Relaxed structures from a DFT study of S on Zn's site at the perfect screw dislocation in ZnS (F-43m)

They can include metastable forms and reference structures, such as a clean host or a free molecule. Learned potentials proposed many of the starting structures, and made any amorphous part.

The defect in the dipole's cell (S289Zn287, charge +1, net moment 1 μB), relaxed in r2SCAN:
576
Lattice="20.1315 -18.6379 1.9058 19.5898 18.6379 -1.9058 0 0 15.2456" pbc="T T T"
S 13.926 12.034 -0.791
Zn 13.933 9.691 -0.746
Zn 27.165 9.762 -0.7
S 18.36 8.902 -0.573
S 24.969 8.972 -0.565
Zn 16.134 12.775 -0.563
S 22.767 5.84 -0.467
Zn 18.355 6.569 -0.507
Zn 24.951 6.646 -0.545
Zn 20.553 9.695 -0.517
S 20.554 12.026 -0.462
Zn 22.747 12.826 -0.463
S 16.106 15.108 -0.415
Zn 22.762 3.511 -0.32
S 22.717 15.154 -0.275
Zn 18.302 15.892 -0.274
S 1.92 -0.395 0.079
Zn 27.236 0.402 0.122
Zn 37.224 0.354 0.054
Zn 4.094 0.423 0.167
Zn 25.141 -2.691 0.35
S 31.158 0.887 0.334
Zn 11.926 -2.743 0.399
S 8.492 -0.351 0.381
S 4.045 2.743 0.42
S 29.587 -3.424 0.57
Zn 6.233 3.533 0.607
Zn 32.899 3.543 0.617
S 6.229 5.86 0.664
Zn 29.621 -5.774 0.766
S 32.736 5.837 0.79
Zn 8.436 6.606 0.89
Zn 10.626 9.72 0.939
Zn 9.792 -5.759 1.124
Zn 31.754 -2.714 1.084
S 10.663 2.678 1.07
S 30.627 2.787 1.108
S 12.85 5.783 1.124
Zn 10.651 0.352 1.16
Zn 28.244 6.658 1.152
S 15.049 8.892 1.166
S 28.274 8.975 1.186
S 7.587 -6.547 1.309
S 9.811 -3.43 1.35
Zn 12.869 3.445 1.284
Zn 15.05 6.558 1.273
Zn 17.248 9.669 1.32
S 17.248 12.001 1.341
S 19.466 5.805 1.412
S 26.06 5.873 1.358
Zn 21.655 6.605 1.434
S 21.663 8.935 1.39
Zn 23.855 9.736 1.351
S 23.861 12.066 1.429
Zn 19.443 12.79 1.446
S 17.282 2.676 1.479
Zn 26.037 3.552 1.485
Zn 5.311 -2.668 1.595
S 15.132 -0.463 1.591
S 23.867 2.733 1.597
Zn 19.469 3.475 1.559
S 19.418 15.119 1.611
Zn 17.314 0.346 1.702
Zn 21.604 15.926 1.651
S 21.717 -0.4 1.836
S 31.76 -0.384 1.854
S 38.347 -0.423 1.935
Zn 23.89 0.402 1.866
S 28.389 -0.292 1.992
Zn 34 0.336 1.96
Zn 0.812 0.386 1.993
S 19.648 -3.521 2.088
Zn 15.254 -2.768 2.087
Zn 21.831 -2.723 2.126
S 5.199 -0.363 2.053
S 17.577 -15.964 2.317
Zn 19.773 -15.163 2.282
Zn 19.697 -5.846 2.3
S 13.082 -3.563 2.312
S 26.268 -3.473 2.286
Zn 7.364 0.447 2.288
S 19.748 -12.834 2.41
Zn 21.945 -12.037 2.43
S 21.933 -9.707 2.425
Zn 17.53 -8.963 2.442
S 17.507 -6.64 2.351
S 24.114 -6.588 2.378
Zn 28.422 -2.56 2.382
Zn 15.368 -12.057 2.515
Zn 24.131 -8.919 2.498
Zn 26.312 -5.803 2.491
S 33.87 2.649 2.497
S 7.346 2.762 2.523
S 15.329 -9.74 2.573
Zn 13.102 -5.875 2.551
S 28.558 -9.694 2.686
S 30.744 -6.572 2.705
Zn 31.607 6.582 2.743
S 9.542 5.81 2.825
Zn 10.894 -8.911 2.875
Zn 9.547 3.475 2.931
S 11.732 8.911 2.868
S 10.897 -6.583 2.985
Zn 32.942 -5.818 2.993
S 32.928 -3.45 3.028
S 29.393 5.794 2.99
Zn 11.745 6.574 3.002
Zn 13.939 9.659 3.049
S 13.94 11.994 2.989
Zn 27.162 9.761 3.11
Zn 6.469 -5.78 3.241
S 11.819 -0.525 3.218
S 13.972 2.649 3.224
Zn 29.218 3.492 3.172
S 16.158 5.779 3.199
S 18.355 8.902 3.235
S 24.965 8.971 3.248
Zn 16.139 12.758 3.243
S 22.763 5.839 3.346
Zn 18.352 6.57 3.302
Zn 24.947 6.643 3.27
Zn 20.549 9.696 3.294
S 20.55 12.028 3.348
Zn 22.744 12.827 3.349
Zn 35.149 -2.761 3.408
Zn 8.605 -2.621 3.4
Zn 13.99 0.308 3.446
S 27.087 2.731 3.418
Zn 16.165 3.444 3.358
S 16.134 15.087 3.388
S 6.434 -3.447 3.459
S 20.579 2.706 3.485
Zn 22.761 3.51 3.49
S 22.715 15.156 3.536
Zn 18.322 15.887 3.533
S 18.432 -0.427 3.643
Zn 20.612 0.378 3.716
Zn 27.102 0.38 3.707
S 24.952 -0.396 3.818
S 35.102 -0.447 3.823
S 1.928 -0.393 3.873
Zn 37.288 0.36 3.876
S 16.36 -3.553 4.013
Zn 18.538 -2.746 3.972
Zn 4.101 0.423 3.971
S 22.939 -3.504 4.063
Zn 25.126 -2.716 4.144
S 20.878 -15.93 4.175
Zn 23.068 -15.127 4.234
S 20.801 -6.619 4.219
Zn 11.925 -2.746 4.211
S 8.492 -0.352 4.191
S 4.044 2.742 4.229
Zn 16.486 -15.187 4.261
S 23.052 -12.799 4.339
Zn 18.646 -12.067 4.326
S 18.627 -9.739 4.346
Zn 20.824 -8.947 4.324
Zn 16.398 -5.874 4.253
Zn 22.993 -5.831 4.262
S 16.444 -12.859 4.407
S 25.243 -9.683 4.419
S 14.206 -6.661 4.446
S 27.434 -6.578 4.424
S 29.629 -3.442 4.369
Zn 6.232 3.529 4.417
Zn 25.249 -12.014 4.461
Zn 14.211 -8.983 4.495
Zn 32.769 3.454 4.469
S 6.224 5.855 4.475
Zn 27.446 -8.916 4.566
Zn 29.629 -5.785 4.576
S 32.71 5.779 4.612
S 11.997 -9.73 4.747
Zn 8.432 6.594 4.702
Zn 10.62 9.688 4.749
Zn 9.79 -5.761 4.936
S 10.663 2.675 4.881
S 12.849 5.777 4.936
Zn 28.265 6.624 4.934
Zn 31.82 -2.823 4.976
Zn 10.651 0.349 4.972
S 30.494 2.804 4.952
S 15.046 8.883 4.979
S 28.278 8.95 4.978
S 7.584 -6.549 5.121
Zn 12.869 3.44 5.096
Zn 15.05 6.55 5.085
Zn 17.244 9.66 5.132
S 9.809 -3.433 5.162
S 19.462 5.807 5.224
S 26.067 5.866 5.166
Zn 21.652 6.606 5.247
S 21.659 8.937 5.202
Zn 23.851 9.737 5.162
S 17.246 11.992 5.154
S 23.856 12.067 5.242
Zn 30.191 0.605 5.291
S 17.279 2.677 5.292
Zn 26.018 3.548 5.325
Zn 19.44 12.786 5.26
Zn 5.31 -2.668 5.407
S 15.129 -0.464 5.403
S 23.855 2.733 5.42
Zn 19.467 3.476 5.371
S 19.421 15.114 5.428
Zn 17.31 0.347 5.514
Zn 21.606 15.924 5.466
S 31.979 -0.622 5.738
S 21.714 -0.402 5.656
S 28.224 -0.379 5.721
S 38.403 -0.429 5.742
Zn 23.882 0.409 5.696
Zn 34.075 0.349 5.794
Zn 0.852 0.39 5.801
S 19.645 -3.525 5.9
Zn 15.251 -2.769 5.899
Zn 21.828 -2.725 5.94
S 5.2 -0.363 5.862
S 17.584 -15.963 6.142
Zn 19.779 -15.158 6.1
Zn 19.692 -5.851 6.111
S 13.08 -3.566 6.124
S 26.271 -3.476 6.094
Zn 7.365 0.445 6.099
S 19.749 -12.831 6.225
Zn 21.945 -12.036 6.243
S 21.932 -9.707 6.237
S 17.502 -6.648 6.163
S 24.112 -6.589 6.188
Zn 28.472 -2.714 6.206
Zn 15.336 -12.085 6.332
Zn 17.518 -8.974 6.254
Zn 24.129 -8.921 6.309
Zn 26.309 -5.814 6.299
S 33.852 2.638 6.325
S 7.346 2.76 6.333
S 15.317 -9.761 6.385
Zn 13.1 -5.877 6.363
S 28.55 -9.709 6.497
S 30.746 -6.613 6.515
S 9.54 5.804 6.637
Zn 31.604 6.591 6.555
Zn 10.893 -8.917 6.686
Zn 9.547 3.47 6.742
S 11.731 8.899 6.685
S 10.895 -6.589 6.795
Zn 32.978 -5.965 6.818
S 33.015 -3.658 6.848
S 29.379 5.879 6.836
Zn 11.743 6.564 6.816
S 13.954 11.945 6.845
Zn 29.317 3.579 6.91
Zn 13.945 9.622 6.883
Zn 27.169 9.749 6.908
S 11.818 -0.526 7.031
S 13.972 2.649 7.037
S 16.156 5.78 7.017
Zn 6.465 -5.78 7.053
Zn 18.351 6.569 7.117
Zn 24.954 6.644 7.079
S 18.352 8.902 7.051
S 24.968 8.97 7.055
Zn 20.547 9.696 7.108
Zn 16.144 12.739 7.064
Zn 35.172 -2.799 7.216
Zn 8.601 -2.621 7.213
S 27.161 2.768 7.226
Zn 16.165 3.445 7.173
S 22.766 5.842 7.157
S 20.546 12.027 7.165
Zn 22.74 12.826 7.164
S 16.143 15.065 7.213
S 6.429 -3.447 7.273
Zn 13.989 0.308 7.259
S 20.575 2.707 7.3
Zn 22.753 3.516 7.311
S 22.71 15.155 7.355
Zn 18.323 15.88 7.351
S 18.428 -0.427 7.456
Zn 20.605 0.38 7.532
S 35.206 -0.482 7.613
S 25.002 -0.381 7.626
Zn 27.139 0.461 7.591
S 1.942 -0.394 7.691
Zn 37.352 0.354 7.683
S 16.359 -3.553 7.824
Zn 18.537 -2.746 7.784
Zn 4.111 0.424 7.785
S 22.952 -3.495 7.872
S 20.887 -15.929 7.988
Zn 23.074 -15.125 8.047
S 20.803 -6.616 8.029
Zn 11.924 -2.746 8.022
Zn 25.14 -2.711 7.961
S 8.488 -0.353 8.005
S 4.051 2.744 8.04
Zn 16.47 -15.191 8.08
Zn 18.639 -12.069 8.138
Zn 20.821 -8.946 8.135
Zn 16.398 -5.874 8.065
Zn 22.995 -5.825 8.073
S 16.436 -12.864 8.22
S 23.052 -12.798 8.151
S 18.624 -9.74 8.157
S 25.239 -9.685 8.232
S 27.427 -6.587 8.234
S 29.627 -3.479 8.186
Zn 6.237 3.531 8.229
Zn 25.249 -12.015 8.273
Zn 14.214 -8.981 8.307
S 14.208 -6.659 8.257
Zn 32.75 3.451 8.304
S 6.227 5.857 8.287
Zn 27.443 -8.925 8.378
Zn 29.63 -5.828 8.383
S 32.706 5.779 8.425
Zn 8.434 6.597 8.514
S 12.003 -9.721 8.559
Zn 10.623 9.692 8.561
Zn 9.79 -5.762 8.745
Zn 31.857 -2.919 8.695
S 10.662 2.674 8.694
S 32.038 -0.606 8.775
Zn 10.648 0.348 8.784
S 30.477 2.823 8.79
S 12.848 5.778 8.752
Zn 28.255 6.658 8.769
S 15.048 8.879 8.817
S 28.274 8.978 8.799
S 7.586 -6.556 8.925
Zn 12.868 3.441 8.909
Zn 15.05 6.547 8.907
S 9.809 -3.433 8.972
S 19.466 5.807 9.037
S 26.067 5.872 8.98
S 21.663 8.936 9.013
Zn 17.246 9.659 8.952
Zn 23.857 9.733 8.974
S 17.244 11.99 8.983
S 17.281 2.679 9.106
Zn 26.04 3.554 9.132
Zn 21.657 6.606 9.06
S 23.86 12.064 9.052
Zn 19.438 12.786 9.079
Zn 5.305 -2.668 9.222
S 15.131 -0.462 9.216
Zn 30.231 0.614 9.162
S 23.872 2.735 9.225
Zn 19.469 3.477 9.189
Zn 17.312 0.349 9.33
S 19.412 15.114 9.255
Zn 21.597 15.925 9.285
S 21.723 -0.399 9.461
Zn 34.054 0.312 9.543
Zn 23.891 0.411 9.5
S 28.263 -0.372 9.554
S 38.423 -0.436 9.568
Zn 0.865 0.389 9.621
S 19.649 -3.523 9.71
Zn 15.253 -2.767 9.711
S 5.197 -0.362 9.682
Zn 21.831 -2.724 9.75
S 17.588 -15.97 9.949
Zn 19.779 -15.157 9.91
Zn 19.693 -5.85 9.923
S 13.082 -3.562 9.935
S 26.277 -3.472 9.905
Zn 7.362 0.447 9.914
S 19.747 -12.831 10.035
S 21.931 -9.705 10.048
S 17.504 -6.648 9.974
S 24.112 -6.587 9.999
Zn 28.482 -2.724 10.03
Zn 15.331 -12.088 10.146
Zn 21.944 -12.035 10.054
Zn 17.518 -8.975 10.066
Zn 24.128 -8.919 10.121
Zn 26.31 -5.813 10.111
S 33.841 2.606 10.133
S 7.347 2.763 10.147
S 15.318 -9.762 10.198
Zn 13.102 -5.874 10.174
S 28.552 -9.706 10.309
S 30.744 -6.609 10.331
S 9.543 5.81 10.45
Zn 31.598 6.598 10.363
Zn 10.895 -8.91 10.496
S 11.731 8.914 10.5
S 10.897 -6.581 10.606
Zn 32.966 -5.92 10.626
S 32.979 -3.601 10.644
Zn 9.547 3.475 10.555
Zn 11.745 6.576 10.629
Zn 29.308 3.589 10.739
S 29.374 5.891 10.659
Zn 13.936 9.665 10.7
Zn 27.166 9.762 10.729
S 13.929 12 10.669
S 11.817 -0.523 10.843
S 13.971 2.65 10.85
S 16.158 5.78 10.834
Zn 6.469 -5.784 10.859
Zn 18.353 6.57 10.93
Zn 24.959 6.639 10.898
S 18.357 8.901 10.866
S 24.971 8.968 10.87
Zn 20.552 9.695 10.92
Zn 16.132 12.758 10.881
Zn 35.158 -2.791 11.012
Zn 8.602 -2.62 11.023
S 27.157 2.766 11.04
Zn 16.164 3.446 10.986
S 22.772 5.838 10.97
S 20.552 12.026 10.977
Zn 22.745 12.826 10.973
S 16.106 15.087 11.037
S 6.432 -3.45 11.082
Zn 13.989 0.31 11.07
S 20.59 2.707 11.111
Zn 22.774 3.51 11.127
S 22.714 15.154 11.165
Zn 18.295 15.884 11.168
S 18.44 -0.424 11.267
Zn 20.622 0.38 11.346
S 35.168 -0.481 11.396
S 24.995 -0.383 11.429
Zn 27.132 0.459 11.422
S 1.929 -0.394 11.522
Zn 37.32 0.345 11.48
S 16.364 -3.55 11.635
Zn 18.542 -2.744 11.595
Zn 4.101 0.424 11.605
S 22.95 -3.496 11.682
S 20.896 -15.928 11.794
S 20.802 -6.617 11.841
Zn 11.925 -2.743 11.833
Zn 25.138 -2.71 11.773
S 8.489 -0.351 11.818
Zn 16.455 -15.208 11.884
Zn 23.081 -15.122 11.856
Zn 18.634 -12.074 11.949
Zn 20.819 -8.947 11.947
Zn 16.401 -5.871 11.876
Zn 22.994 -5.826 11.886
S 4.048 2.745 11.854
S 16.433 -12.876 12.029
S 23.055 -12.795 11.961
S 18.623 -9.744 11.968
S 25.242 -9.681 12.042
S 27.429 -6.58 12.045
S 29.623 -3.459 11.999
Zn 6.236 3.534 12.041
Zn 25.252 -12.011 12.084
Zn 14.215 -8.978 12.117
S 14.21 -6.656 12.068
Zn 32.723 3.45 12.103
S 6.229 5.861 12.098
Zn 27.446 -8.918 12.188
Zn 29.63 -5.805 12.195
S 32.706 5.783 12.227
Zn 8.436 6.606 12.325
S 12.003 -9.714 12.37
S 31.988 -0.476 12.362
Zn 10.624 9.718 12.375
Zn 31.832 -2.755 12.473
S 10.663 2.678 12.506
Zn 9.791 -5.758 12.556
Zn 10.649 0.352 12.596
S 30.464 2.809 12.607
S 12.85 5.785 12.563
Zn 28.257 6.664 12.589
S 15.046 8.897 12.622
S 28.275 8.983 12.617
S 7.587 -6.547 12.74
Zn 12.868 3.447 12.721
Zn 15.049 6.561 12.716
S 9.81 -3.429 12.783
S 19.467 5.806 12.846
S 26.075 5.864 12.8
S 21.665 8.935 12.824
Zn 17.247 9.667 12.762
Zn 23.857 9.736 12.784
S 17.245 12 12.79
S 17.283 2.677 12.914
Zn 21.656 6.605 12.868
S 23.863 12.065 12.863
Zn 19.441 12.788 12.887
Zn 5.308 -2.668 13.032
S 15.132 -0.461 13.025
S 23.89 2.733 13.044
Zn 19.47 3.476 12.994
Zn 26.067 3.538 12.972
Zn 17.314 0.348 13.136
Zn 30.206 0.575 13.116
S 19.41 15.117 13.058
Zn 21.597 15.924 13.091
S 21.741 -0.395 13.276
Zn 33.935 0.327 13.306
Zn 23.922 0.406 13.331
S 28.198 -0.374 13.369
S 38.361 -0.432 13.397
Zn 0.819 0.384 13.441
S 19.653 -3.521 13.521
Zn 15.255 -2.765 13.521
S 5.197 -0.363 13.495
Zn 21.837 -2.72 13.564
S 17.601 -15.973 13.743
Zn 19.787 -15.158 13.712
Zn 19.696 -5.847 13.735
S 13.083 -3.56 13.746
S 26.26 -3.477 13.718
Zn 7.362 0.449 13.726
S 19.751 -12.831 13.843
S 17.506 -6.646 13.785
S 24.11 -6.588 13.811
Zn 28.452 -2.698 13.826
Zn 21.947 -12.035 13.864
S 21.933 -9.705 13.859
Zn 17.52 -8.973 13.877
Zn 24.13 -8.919 13.933
Zn 26.307 -5.812 13.923
S 33.891 2.651 13.903
Zn 15.331 -12.087 13.951
S 15.32 -9.76 14.007
Zn 13.103 -5.871 13.984
S 7.347 2.765 13.959
S 28.556 -9.696 14.12
S 30.738 -6.577 14.147
Zn 31.614 6.612 14.161
Zn 10.894 -8.903 14.306
S 9.544 5.816 14.26
S 11.733 8.925 14.308
S 10.898 -6.576 14.418
Zn 32.937 -5.823 14.44
Zn 9.547 3.48 14.366
Zn 11.746 6.585 14.439
S 32.911 -3.473 14.471
Zn 29.322 3.611 14.5
S 29.391 5.902 14.481
S 16.16 5.78 14.638
Zn 6.471 -5.78 14.674
S 11.819 -0.523 14.653
S 13.973 2.651 14.659
Zn 35.118 -2.758 14.837
Zn 8.605 -2.619 14.834
Zn 16.166 3.445 14.794
S 6.435 -3.448 14.893
Zn 13.991 0.31 14.881
S 20.581 2.706 14.917
S 27.205 2.743 14.872
S 18.435 -0.426 15.074
Zn 20.614 0.378 15.147
S 35.02 -0.438 15.22
S 25.034 -0.368 15.258
S 16.363 -3.549 15.445
Zn 18.542 -2.744 15.404
S 22.954 -3.491 15.495
S 20.883 -15.931 15.609
Zn 16.494 -15.185 15.668
Zn 23.071 -15.126 15.669
S 20.806 -6.613 15.653
Zn 16.403 -5.869 15.686
Zn 22.999 -5.82 15.699
S 16.448 -12.856 15.834
S 23.054 -12.798 15.772
Zn 18.648 -12.064 15.757
S 18.63 -9.736 15.779
Zn 20.826 -8.942 15.758
Zn 25.251 -12.012 15.896
S 25.244 -9.681 15.854
Zn 14.22 -8.972 15.925
S 14.212 -6.652 15.878
S 27.43 -6.573 15.857
Zn 27.447 -8.911 16
S 12.006 -9.704 16.179
